Computed values

| Crystal | Case | Theory | Largest F-Mo-S angle [degrees] |
|---|---|---|---|
| gaseous MoF5(SMe)⁺ | doublet, cation of: pentafluoro(methanethiolato)molybdenum | ωB97X-D3(BJ) | 179 |